Calculated properties

Ir (Fm3̄m), brittle cleavage along a (111) sheet of Zn solutes occupying Ir lattice sites, Zn coverage 3.91 atoms nm⁻² or 1 per 4 primitive 1×1 cells, no net cell charge, cleavage through a 2.22 Å interlayer gap
functional: RPBE on rescaled r2SCAN geometries
remark: the same calculation in r2SCAN missed its lab check
change in relaxed ideal work of fracture per Zn atom (energy at the new surface minus that in the bulk, negative if embrittling): -0.33 eV
relative change in relaxed cleavage energy compared with the pristine crystal: -4.9 %